Simulation summary

compound  symmetry  system  theory  remark  result
monoclinic zirconium dioxide  P2_1/c, no. 14  vacant Zr site (VZr), spin state with total moment 1 μB for defect charge -1 and 0 μB for defect charge -2, metastable form of the defect at charge -1  DD-r2SCAN  one charge is never the lowest (negative U); such values missed their lab check  emission width at 0 K (electron capture at charge -1) 0.54 eV
HZO  Pc, no. 7  Hf-site W (WHf), overall spin moment 1 μB when the defect charge is +1, 2 μB when it is 0  HISS  the host also self-traps holes; such values missed their lab check  emission width at 0 K (hole capture at charge 0) 0.57 eV
wurtzite GaN  P63mc  interstitial Rh, net spin 1 μB at charge 0 and 0 μB at charge -1, in a metastable form at charge 0  DD-r2SCAN  such values missed their lab check  emission width at 0 K (hole capture at charge -1) 0.42 eV
monoclinic HfO2  P21/c  B on Hf's site, net spin 2 μB at charge +1 and 1 μB at charge 0  HISS  it has rearranged away from the named sites; the same atoms are lower as another defect; such values missed their lab check  emission width at 0 K (electron capture at charge +1) 0.56 eV
4H-silicon carbide  P6_3mc, no. 186  Si-site Ag (AgSi), at the h site of Si, total magnetic moment 2 μ_B for q = +1 and 3 μ_B for q = 0  DD-r2SCAN  such values missed their lab check  emission width at 0 K (electron capture at charge +1) 0.31 eV
α-aluminum oxide  R-3c, no. 167  interstitial Au atom (Au(i)), spin state with total moment 0 μB for defect charge +3 and 1 μB for defect charge +2, metastable form of the defect at charge +2  DFT (r2SCAN)  the same atoms are lower as another defect; such values missed their lab check  emission width at 0 K (electron capture at charge +3) 0.66 eV
2H-aluminum nitride  -  Al-site Ni (NiAl), overall spin moment 3 μB when the defect charge is 0, 2 μB when it is -1  HISS  such values missed their lab check  emission width at 0 K (electron capture at charge 0) 0.61 eV; emission width at 0 K (hole capture at charge -1) 0.58 eV
zinc-blende gallium(III) arsenide  F-43m, no. 216  Ga-site Ti (TiGa), overall spin moment 1 μB when the defect charge is 0, 2 μB when it is -1  DD-r2SCAN  such values missed their lab check  emission width at 0 K (electron capture at charge 0) 0.10 eV; emission width at 0 K (hole capture at charge -1) 0.10 eV
beta-Si3N4  P63/m  C on Si's site next to interstitial H, net spin 1 μB at charge 0 and 0 μB at charge -1, in a metastable form at charge -1  DD-r2SCAN  one charge is never the lowest (negative U); it has rearranged away from the named sites; such values missed their lab check  emission width at 0 K (electron capture at charge 0) 0.57 eV; emission width at 0 K (hole capture at charge -1) 0.92 eV
zinc-blende ZnSe  F-43m, no. 216  Zn-site Ni (NiZn), overall spin moment 2 μB when the defect charge is 0, 1 μB when it is -1  HISS  such values missed their lab check  emission width at 0 K (electron capture at charge 0) 0.16 eV; emission width at 0 K (hole capture at charge -1) 0.16 eV
diamond cubic silicon  -  Na-Pt pair (Na(i)–Pt(Si)), overall spin moment 1 μB when the defect charge is 0, 0 μB when it is -1  HISS  the spin is unsure; such values missed their lab check  emission width at 0 K (electron capture at charge 0) 0.12 eV; emission width at 0 K (hole capture at charge -1) 0.14 eV
diamond (carbon)  -  substitutional Be atom (BeC), overall spin moment 1 μB when the defect charge is -1, 0 μB when it is -2  HISS  such values missed their lab check  emission width at 0 K (electron capture at charge -1) 0.55 eV; emission width at 0 K (hole capture at charge -2) 0.50 eV
monoclinic gallium(III) oxide  -  O-site C (CO), 3-coordinate O site, mean O–Ga bond length 1.87 Å, spin-only moments 1 μB (charge +1) and 0 μB (charge 0)  HISS  one charge is never the lowest (negative U); the host also self-traps holes; such values missed their lab check  emission width at 0 K (hole capture at charge 0) 0.56 eV
zinc-blende indium(III) phosphide  F-43m, no. 216  P-site Si (SiP), overall spin moment 1 μB when the defect charge is 0, 0 μB when it is -1  DFT (r2SCAN)  depends on the cell's size; such values missed their lab check  emission width at 0 K (electron capture at charge 0) 0.10 eV
IGZO  P2/m, no. 10  interstitial N atom (N(i)), cation-ordered cell, M = 0 μB at charge +5, M = 1 μB at charge +4  DD-r2SCAN  a lower electronic state was found; one charge is never the lowest (negative U); an unsure charge correction; such values missed their lab check  emission width at 0 K (electron capture at charge +5) 0.47 eV
bixbyite In2O3  Ia-3  vacancy of O next to interstitial H, net spin 0 μB at charge +3 and 1 μB at charge +2  HISS  one charge is never the lowest (negative U); the pair isn't bound at some charges; the host also self-traps holes; such values missed their lab check  emission width at 0 K (hole capture at charge +2) 0.43 eV